{"formula": "Sb₂SeS₂", "sg": "R3m", "xc": "r2SCAN+rVV10, averaged at 300 K", "⟨m_h*⟩ [m_e]": 0.48}
{"formula": "NaSrSb", "sg": "Pnma", "xc": "a calculation of effective masses (r2SCAN on HSE06's structure, without spin-orbit coupling)", "⟨m_h*⟩ [m_e]": 0.67, "m*_DOS,e [m_e]": 1.37, "electron effective mass in the lightest direction [m_e]": 0.40, "maximum directional electron effective mass [m_e]": 1.52, "energy separation to the next conduction band at the CBM [eV]": 0.00, "DOS effective mass m_d* for holes [m_e]": 1.03}